First-principles data

Compound; Space group; Case; Functional; Remark; Result
HfO2; Pca21; Sr on Hf's site next to Sr on Hf's site, in its lowest form at each charge; HSE06; "the supercell may bias an open shell's anisotropy; not checked against measurements"; "(0/-1) charge transition level above the VBM at -1.5% hydrostatic volume change 0.938 eV; (0/-1) charge transition level above the VBM at +1.5% hydrostatic volume change 0.920 eV; ε(0/-1) − E_VBM at -2% biaxial (001) strain 0.925 eV; ε(0/-1) − E_VBM at +2% biaxial (001) strain 0.932 eV; ε(0/-1) − E_VBM under [100] uniaxial stress at -1% strain 0.930 eV; ε(0/-1) − E_VBM under [100] uniaxial stress at +1% strain 0.921 eV"
cassiterite (tin dioxide); -; In–Sb defect pair (In_Sn–Sb_Sn), in its lowest form at each charge; HSE06; "the supercell may bias an open shell's anisotropy; not checked against measurements"; "(+1/0) charge transition level above the VBM at -1.5% hydrostatic volume change 0.250 eV; (+1/0) charge transition level above the VBM at +1.5% hydrostatic volume change 0.292 eV; ε(+1/0) − E_VBM at -2% biaxial (001) strain 0.252 eV; ε(+1/0) − E_VBM at +2% biaxial (001) strain 0.304 eV; ε(+1/0) − E_VBM under [100] uniaxial stress at -1% strain 0.271 eV; ε(+1/0) − E_VBM under [100] uniaxial stress at +1% strain 0.276 eV"
wurtzite GaN; P63mc; P on N's site next to interstitial Ga, in its lowest form at each charge; HSE06; not checked against measurements; "(+3/+1) charge transition level above the VBM at -1.5% hydrostatic volume change 2.050 eV; (+3/+1) charge transition level above the VBM at +1.5% hydrostatic volume change 1.973 eV; ε(+3/+1) − E_VBM at -2% biaxial (001) strain 1.780 eV; ε(+3/+1) − E_VBM at +2% biaxial (001) strain 2.054 eV; thermodynamic transition level (+3/+1) relative to the valence band maximum, uniaxial stress along [100] giving -1% strain, energetically preferred orientation 1.913 eV; thermodynamic transition level (+3/+1) relative to the valence band maximum, uniaxial stress along [100] giving +1% strain, energetically preferred orientation 1.985 eV"
4H-silicon carbide; -; P incorporated on the Si sublattice next to vanadium incorporated on the Si sublattice, in its lowest form at each charge; HSE06; "the pair may not be bound; not checked against measurements"; "(+2/+1) charge transition level above the VBM at -1.5% hydrostatic volume change 0.574 eV; (+2/+1) charge transition level above the VBM at +1.5% hydrostatic volume change 0.504 eV; ε(+2/+1) − E_VBM at -2% biaxial (001) strain 0.535 eV; ε(+2/+1) − E_VBM at +2% biaxial (001) strain 0.376 eV; thermodynamic transition level (+2/+1) relative to the valence band maximum, uniaxial stress along [100] giving -1% strain, energetically preferred orientation 0.484 eV; thermodynamic transition level (+2/+1) relative to the valence band maximum, uniaxial stress along [100] giving +1% strain, energetically preferred orientation 0.481 eV"